First-principles data

CuLa₂LiO₂S₂ [P4̄m2], neutral La vacancy (VLa), simulation box of 32 atoms by DFT-PBEsol (remark: doubtful) => net spin magnetic moment per cell 0.103 μ_B, largest local spin magnetic moment μ_spin 0.008 μ_B
S₂Sr [C2/c], neutral Sr vacancy (VSr), simulation box of 24 atoms by r2SCAN+D3(BJ)-ATM (remark: doubtful: the moment doesn't fit the electron count, so bands are partly filled on this k-mesh) => net spin magnetic moment per cell 1.696 μ_B, largest local spin magnetic moment μ_spin 0.114 μ_B